compound	space group	case	method	remark	result
nickel stannate (NiSnO₃)	#148	-	HSE06	-	calculated Eg (direct) 3.38 eV; calculated band gap including spin-orbit coupling 3.35 eV
Mg2Si2As3P	C2	-	DD-r²SCANH with spin-orbit coupling	-	calculated band gap Eg 2.0 eV
(01-12) Pr₃AsSe₂ surface	#164	-	r2SCAN	-	surface energy per unit area 0.6 J m-2
CuZn₂GaS₄	#121	temperature: 300	Boltzmann equation in PET-MAD, on a structure that the potential relaxed and DFT didn't	-	average κL at room temperature (MLIP, BTE) 11.90 W/mK; highest principal lattice thermal conductivity at room temperature from the Peierls–Boltzmann equation with a machine-learned force field 12.06 W/mK; LTC in the most thermally resistive direction at room temperature from the phonon Boltzmann equation with MLIP force constants 11.56 W/mK; κph anisotropy ratio (max/min, 300 K, MLFF + BTE) 1.04; directionally averaged lattice thermal conductivity κL of the isotopically pure crystal at room temperature from the phonon BTE with an ML potential 12.05 W/mK; phonon ⟨Γ/ω⟩ at room temperature (MLIP, BTE) 2.59 %
Sr2Co(SO3)3	P-1	temperature: 300	Boltzmann equation in PET-OMat, on a structure that the potential relaxed and DFT didn't	without scattering by spins	average κL at room temperature (MLIP, BTE) 0.91 W/mK; highest principal lattice thermal conductivity at room temperature from the Peierls–Boltzmann equation with a machine-learned force field 1.11 W/mK; LTC in the most thermally resistive direction at room temperature from the phonon Boltzmann equation with MLIP force constants 0.70 W/mK; κph anisotropy ratio (max/min, 300 K, MLFF + BTE) 1.59; directionally averaged lattice thermal conductivity κL of the isotopically pure crystal at room temperature from the phonon BTE with an ML potential 0.91 W/mK; BTE-calculated a-axis lattice thermal conductivity κL at room temperature using a machine learning potential (MLP) 0.94 W/mK
(010) BaAg₃Al₅ surface	#63	-	r2SCAN	-	surface energy per unit area 1.0 J m-2
ordered Mg₀.₈Zn₀.₂Se	#4	temperature: 900, bands: hse06, carriers: electrons, doping: 19	perturbation theory (r²SCAN)	-	high-frequency dielectric constant used as input to AMSET 4.6
Sc₂TeS₂	#70	temperature: 300	r2SCAN	-	largest eigenvalue of κ_lat (r2SCAN, phonon BTE, T = 300 K) 4.91 W/mK; direction-averaged phonon thermal conductivity of the isotopically pure crystal at room temperature from the Boltzmann transport equation with r2SCAN 4.40 W/mK; proportion of the scattering of heat-conducting phonons due to four-phonon processes at room temperature with the r²SCAN meta-GGA 3.99 %; cutoff MFP giving half of the total lattice thermal conductivity at room temperature by the BTE with the r2SCAN meta-GGA 56.5 nm; aa component of the lattice thermal conductivity tensor at room temperature (BTE with r2SCAN force constants) 4.91 W/mK; b-axis lattice thermal conductivity at room temperature from the Boltzmann transport equation with r2SCAN 4.78 W/mK
ThRhGa	#189	-	r²SCAN with the coupling to phonons	-	γ (r2SCAN) 5.86 mJ/(mol K²)
(111) YAu surface	#63	-	r2SCAN	-	surface energy per unit area 1.1 J m-2
KNdGeS₄	#4	-	HSE06	4f levels left out	calculated Eg (direct) 3.47 eV
Li₄CuGa₃	#160	spin-orbit: if heavy	r2SCAN	-	logarithmic average phonon frequency ω_log in r2SCAN, including any spin-orbit correction 18.5 meV; defect-free London length λL calculated with r2SCAN, including the spin-orbit correction if any 35 nm; ξ0 (clean limit, r2SCAN + any SOC correction) 6126 nm; electron–phonon coupling constant times mean square phonon energy (r2SCAN, including any spin–orbit correction) 234 meV²
Mg₂RhAg	#123	-	linear response in r²SCAN	-	electron-phonon coupling strength from r²SCAN with any correction for spin-orbit interaction 0.17
La2Pt8As	P4/mmm	-	r2SCAN	-	K0 162 GPa
MnFeGa	#129	-	r2SCAN	-	formation enthalpy -0.1 eV/atom
Cu₂GaSn	#225	-	r2SCAN	-	calculated band gap Eg 0.0 eV